Calculations on zinc on the silver site (ZnAg) in AgMn2Hf3 (space group No. 123) (1 of 4 replaced) with DFT-r2SCAN yield a density of states within about 0.4 eV of the Fermi energy of 0.746 states/eV per atom.

Calculations on cubic HgRb2C4N4 with DFT-HSE06 yield a lattice parameter a of 9.414 Å and a unit cell dimension c of 13.31 Å.